We ran PBEsol on HSE06 geometries on the Zn–Sc complex (Zn_{Ga}–Sc_{Ga}) in wurtzite gallium nitride [P63mc] (charge 0, spin 1/2, about Cs symmetry, nucleus: N with 3 Ga at 1.95 Å and 1 Zn at 2.22 Å, with the most spin) and found that its isotropic part of the nitrogen-14 hyperfine tensor is 9.88 MHz, its ¹⁴N anisotropic hyperfine constant b (A∥ = a + 2b) is 13.4 MHz, its ¹⁴N quadrupole coupling constant e²qQ/h is 1.28 MHz and its spin density integrated over the atom's Voronoi cell is 0.283 electrons.
When Be on Al's site in wurtzite AlN [P63mc] (charge 0, spin 1/2, about C3v symmetry, nucleus: N with 3 Al at 1.88 to 1.89 Å, with the most spin) is calculated with r2SCAN on HSE06 geometries (remark: in a test radical the isotropic part was over 25% off the all-electron value), the isotropic part of the nitrogen-14 hyperfine tensor is 43.2 MHz and the ¹⁴N anisotropic hyperfine constant b (A∥ = a + 2b) is 34.3 MHz.
We ran PBEsol on HSE06 geometries on the vacancy–C complex (V_{B}–C_{B}) in h-boron nitride (at the measured lattice, charge 0, spin 1, about Cs symmetry, nucleus: N with 3 B at 1.44 to 1.46 Å, 2.39 Å from the atom with the most spin) (remark: not fully relaxed) and found that its isotropic part of the nitrogen-14 hyperfine tensor is 6.14 MHz, its ¹⁴N anisotropic hyperfine constant b (A∥ = a + 2b) is 1.38 MHz and its spin density integrated over the atom's Voronoi cell is 0.044 electrons.
When the Al–Al complex (Al_{Si}–Al_{Si}) in sinoite (disilicon dinitride oxide) (charge 0, spin 1, about C1 symmetry, nucleus: N with 2 Si at 1.76 to 1.77 Å and 1 Al at 1.89 Å, 2.91 Å from the atom with the most spin) is calculated with PBEsol on HSE06 geometries, the isotropic part of the nitrogen-14 hyperfine tensor is 4.96 MHz, the ¹⁴N anisotropic hyperfine constant b (A∥ = a + 2b) is 10.7 MHz, the ¹⁴N quadrupole coupling constant e²qQ/h is 2.05 MHz and the spin density integrated over the atom's Voronoi cell is 0.462 electrons.
When C on Si's site next to Mg on Si's site in β-Si3N4 [P63/m] (charge -1, spin 1/2, about C1 symmetry, nucleus: N with 2 Si at 1.70 Å, with the most spin) is calculated with HSE06 hybrid DFT, the isotropic part of the nitrogen-14 hyperfine tensor is 28.3 MHz, the ¹⁴N anisotropic hyperfine constant b (A∥ = a + 2b) is 31.9 MHz, the ¹⁴N quadrupole coupling constant e²qQ/h is 4.21 MHz, the asymmetry parameter η is 0.76, the spin density integrated over the atom's Voronoi cell is 0.651 electrons and the spin-up minus spin-down s occupation in the atom's PAW sphere is 0.018 electrons.